Compound & System & Theory & Remark & Adiabatic electron affinity [eV] \\
\hline
gaseous MnCp(CO)2(CNMe) & name: dicarbonyl(cyclopentadienyl)(methyl isocyanide)manganese & r²SCAN-D4//ωB97X-D3(BJ) & not checked against measurements; the ion is at best metastable; a dipole-bound anion wouldn't show in this basis & 0.16 \\